First-principles data

- gaseous BCl2(OPh), name: dichloro(phenoxy)borane: binary-encounter-Bethe (BEB) theory on G0W0 levels//ωB97X-D3(BJ) (remark: not checked against measurements) Maxwell-averaged electron ionisation rate coefficient ⟨σv⟩ at Te = 2 eV 5.2e-16 m³/s, Maxwell-averaged electron ionisation rate coefficient ⟨σv⟩ at Te = 3 eV 4.3e-15 m³/s, Maxwell-averaged electron ionisation rate coefficient ⟨σv⟩ at Te = 5 eV 2.9e-14 m³/s, Maxwell-averaged electron ionisation rate coefficient ⟨σv⟩ at Te = 10 eV 1.6e-13 m³/s
- gaseous GaMe(OH)2, name: dihydroxo(methyl)gallium: binary-encounter-Bethe (BEB) theory on G0W0 levels//ωB97X-D3(BJ) (remark: not checked against measurements) Maxwell-averaged electron ionisation rate coefficient ⟨σv⟩ at Te = 2 eV 1.4e-16 m³/s, Maxwell-averaged electron ionisation rate coefficient ⟨σv⟩ at Te = 3 eV 1.4e-15 m³/s, Maxwell-averaged electron ionisation rate coefficient ⟨σv⟩ at Te = 5 eV 1.1e-14 m³/s, Maxwell-averaged electron ionisation rate coefficient ⟨σv⟩ at Te = 10 eV 6.1e-14 m³/s
- gaseous Zr(OMe)4(NCMe), name: (acetonitrile)tetramethoxozirconium: binary-encounter-Bethe (BEB) theory on G0W0 levels//ωB97X-D3(BJ) (remark: not checked against measurements) Maxwell-averaged electron ionisation rate coefficient ⟨σv⟩ at Te = 2 eV 8.9e-16 m³/s, Maxwell-averaged electron ionisation rate coefficient ⟨σv⟩ at Te = 3 eV 6.8e-15 m³/s, Maxwell-averaged electron ionisation rate coefficient ⟨σv⟩ at Te = 5 eV 4.2e-14 m³/s, Maxwell-averaged electron ionisation rate coefficient ⟨σv⟩ at Te = 10 eV 2.2e-13 m³/s
- gaseous InH2I, name: dihydridoiodoindium: binary-encounter-Bethe (BEB) theory on G0W0 levels//ωB97X-D3(BJ) (remark: not checked against measurements) Maxwell-averaged electron ionisation rate coefficient ⟨σv⟩ at Te = 2 eV 5.8e-16 m³/s, Maxwell-averaged electron ionisation rate coefficient ⟨σv⟩ at Te = 3 eV 4.1e-15 m³/s, Maxwell-averaged electron ionisation rate coefficient ⟨σv⟩ at Te = 5 eV 2.2e-14 m³/s, Maxwell-averaged electron ionisation rate coefficient ⟨σv⟩ at Te = 10 eV 9.6e-14 m³/s